Compound & Space group & System & experiment & Method & Remark & Result \\
\hline
NbRh3 & Pm-3m & (111) surface, 4.4 Å film & - & LDA & - & work function Φ 5.17 eV \\
Ba$_{2}$O$_{4}$V & #139 & (001) surface, 19.9 Å film & - & PBEsol & - & net magnetization 0.11 μB/atom \\
Sc3Au2CuZn3 & P-62m & (10-10) surface, 18.2 Å film & - & vdW-DF & doubtful: it includes the strain energy of another functional's geometry & specific surface energy 1.57 J/m2 \\
HfZr2S2Te3Se & Cm & - & - & optB88-vdW & - & calculated E$_{g}$ 0.00 eV \\
dicalcium aluminate & #46 & substitutional Ru on the Al site (4-fold site), 1 in 8 & - & r2SCAN & - & substitution energy 7.58 eV \\
Al$_{3}$In$_{3}$P$_{4}$Sb$_{2}$ & #1 & neutral Sb interstitial, 48-atom cell, from the pure elements & - & r2SCAN+D3(BJ) & - & formation enthalpy 2.94 eV \\
cadmium hexafluorozirconate & #225 & neutral F interstitial, 32-atom cell & - & PBEsol & - & total magnetic moment per cell 1 μB; largest single-site spin moment (m$_{max}$) 0.835 μB \\
Co$_{7}$IrSi$_{8}$ & #146 & - & - & PBEsol & - & average DOS within approximately ±0.4 eV of the Fermi level 0.431 states/eV per atom \\
Ta$_{5}$W & #123 & - & - & vdW-DF3-opt1 & - & average DOS within approximately ±0.2 eV of the Fermi level 1.130 states/eV per atom \\
BaBiO$_{6}$Os & #149 & - & - & TM & - & average DOS within approximately ±0.4 eV of the Fermi level 0.346 states/eV per atom; near-E$_{F}$ spin polarization 59.99 %; largest single-site spin moment (m$_{max}$) 0.755 μB \\
BaCa$_{8}$Sr$_{4}$ & #12 & - & - & HSE06 & - & average DOS within approximately ±0.4 eV of the Fermi level 0.933 states/eV per atom \\
GdPtP & P-6m2 & (11-20) surface, 10.3 Å film & - & r2SCAN & - & average DOS within approximately ±0.2 eV of the Fermi level 0.278 states/eV per atom; near-E$_{F}$ spin polarization 8.88 %; largest single-site spin moment (m$_{max}$) 6.820 μB \\
α-copper pyrovanadate & - & (010) surface, 10.2 Å film & - & r2SCAN+D3(BJ) & not the ground state & largest single-site spin moment (m$_{max}$) 0.686 μB \\
NbNi$_{2}$Si$_{2}$ & #139 & substitutional Al on the Ni site, 1 in 10 & - & vdW-DF-cx & doubtful: it includes the strain energy of another functional's geometry & substitution energy 0.98 eV \\
Zr3Co2Au & P4/mmm & - & - & PBEsol & - & atomic volume 16.7 A^3/atom \\
IrMg$_{3}$Zn$_{8}$ & #156 & neutral Zn on the Mg site (next to 3 Ir, 1 Mg and 12 Zn), 36-atom cell, from the pure elements & - & r2SCAN & - & formation enthalpy 0.90 eV \\
C$_{5}$Ta$_{2}$W$_{3}$ & #38 & neutral vacancy on the C sublattice (site 3 of 3), 30-atom cell & - & r2SCAN+D3(BJ) & - & average DOS within approximately ±0.4 eV of the Fermi level 0.419 states/eV per atom \\
Bi$_{3}$Ca$_{2}$In$_{2}$ & #12 & (110) surface, 8.7 Å film & - & optB88-vdW & - & work function Φ 3.88 eV \\
CuIn$_{3}$Ir$_{2}$Mg$_{3}$ & #189 & substitutional Li on the Mg site, 1 in 9 & - & HSE06 & - & substitution energy 0.23 eV \\
scandium(III) sulfide & #15 & neutral vacancy on the Sc sublattice (site 1 of 2), 30-atom cell & undoped Sc2S3 (Fddd): band gap 2.8 eV & WC & doubtful: the moment doesn't fit the electron count, so bands are partly filled on this k-mesh & calculated width of the largest electronic gap close to E$_{F}$ 0.941 eV; calculated occupied-unoccupied gap 0.000 eV \\
rock salt indium phosphide & - & - & - & SOGGA & - & average DOS within approximately ±0.4 eV of the Fermi level 0.492 states/eV per atom \\
Ga2Se2Te & I41md & Pt substituting for Ga, 1 in 16 & - & PBEsol & - & total magnetic moment per cell 1 μB; largest single-site spin moment (m$_{max}$) 0.282 μB \\
Co$_{5}$CuNi$_{6}$ & #65 & - & - & HSEsol & - & largest single-site spin moment (m$_{max}$) 2.187 μB \\
Ba2PtCu & R3m & (11-20) surface, 4.4 Å film & - & HSE06 & - & calculated E$_{g}$ 0.00 eV \\